DFT results

According to DFT-LDA, cubic ordered InP$_{0.75}$Sb$_{0.25}$ (P$\bar{4}$3m) has an E$_{form}$ of -0.15 eV per atom.